First-principles data

At the HSE06 on r2SCAN geometries level, an O atom (bonded to 2 Ga and 2 Zn; 3.61 Å from the defect) at an O vacancy (charge 0; the missing O was bonded to 1 In and 2 Zn; nearest metals Zn at 1.7 Å, Zn at 1.7 Å, In at 2.5 Å, Ga at 3.6 Å and Zn at 3.6 Å) in amorphous InGaZnO4 (cooled at 270 K/ps) (remark: such values missed their lab check; a learned potential made the glass; the sign means little, as η is near 1) shows a quadrupole coupling C_Q of ¹⁷O of 2.85 MHz.